DFT results

| crystal | space group | case | functional | surface energy [J/m2] |
|---|---|---|---|---|
| Au1 Mg5 Rh4 | #123 | (001) surface plane, outermost layer a half-occupied layer of Au, subsurface Mg | r2SCAN | 1.30 |
| BaNd2NiO5 | Immm | (011) surface, ending in half a plane of Ba over O | r²SCAN+U | 1.05 |
| Cu3 O19 Ta7 | #176 | (0001) surface plane, outermost layer a half-occupied layer of O, subsurface O | r2SCAN | 1.54 |
| ordered Mg0.5Zn0.5O | #166 | (10-14) surface plane, outermost layer MgZnO2, subsurface MgZnO2 | r2SCAN | 0.96 |
| SrCu2(BO3)2 | I4/mcm | (001) surface, ending in half a plane of Sr over Cu2B2O6 | r2SCAN | 0.56 |
| Au1 Ba1 La1 Te3 | #63 | (010) surface plane, outermost layer Ba, subsurface 2 Te | r²SCAN+rVV10 | 0.52 |
| thortveitite-type calcium pyroarsenate | #12 | (010) surface plane, outermost layer Ca, subsurface 2 O | r2SCAN | 0.81 |
| Ba1 F6 Mn2 | #162 | (10-10) surface plane, outermost layer a half-occupied layer of BaF2, subsurface Mn | r²SCAN+U | 0.59 |
| Fe2 Pt3 | #43 | (100) surface plane, outermost layer Pt, subsurface Fe | r2SCAN | 1.70 |
| CaY2Cu3 | P4/mmm | (001) surface, ending in half a plane of Ca over Cu | r2SCAN | 1.01 |
| Dy1 Zn2 | #74 | (011) surface plane, outermost layer DyZn, subsurface Zn | r2SCAN | 1.10 |
| ordered TiGe0.25Si1.75 | #24 | (011) surface plane, outermost layer a half-occupied layer of TiGeSi, subsurface TiSi2 | r2SCAN | 1.98 |